Calculated properties

SrPbP (P4/nmm, No. 129); HSE06; elastic constant C33: 84.89 GPa; elastic constant C44: 19.27 GPa; Poisson's ratio (Hill average): 0.258; longitudinal speed of sound in a polycrystal: 3.479 km/s; transverse speed of sound in a polycrystal: 1.988 km/s; elastic Debye temperature: 211.5 K
K6O2Se (P-31m, No. 162); PBEsol; elastic constant C33: 21.19 GPa; elastic constant C44: 9.39 GPa; Poisson's ratio (Hill average): 0.310; longitudinal speed of sound in a polycrystal: 3.582 km/s; transverse speed of sound in a polycrystal: 1.880 km/s; elastic Debye temperature: 198.6 K
RaIn2Br6 (R3, No. 146); HSE06+D3(BJ); elastic constant C33: 19.55 GPa; elastic constant C44: 4.71 GPa; Poisson's ratio (Hill average): 0.352
FeIn3 (P4_2/mnm, No. 136); HSE06 (remark: doubtful: a missing or small moment may come from starting with too little spin, or none); elastic constant C33: 120.9 GPa; elastic constant C44: 68.07 GPa